Simulation summary

Calculations on the (010) V3LaO9 surface (P2_1/m, No. 11) with DFT (r2SCAN) yield an E_surf of 0.5 J/m².